bare TiN(100), inhibitor layer of octylphosphonic acid (bound by OctPO3H2 → PC8H18O3* + ½ H2), 1.78 nm² cell
functional: rev-vdW-DF2//r²SCAN+rVV10
remark: r2SCAN+rVV10 missed its lab check on layers' densities and losses; its electronic state is in doubt; the layer may not be full
saturation coverage (until sites run out or further molecules gain over 2.0 eV less than the first): 5.0 molecules per nm²

0.50 ML O/Mo(110) in the (2×1) phase (3-fold hollow sites), inhibitor layer of aniline (bound by aniline → C6H6N* + ½ H2), lateral cell area: 1.82 nm²
functional: rev-vdW-DF2//r²SCAN+rVV10
remark: r2SCAN+rVV10 missed its lab check on layers' densities and losses
saturation coverage (until sites run out or further molecules gain over 0.7 eV less than the first): 3.9 molecules per nm²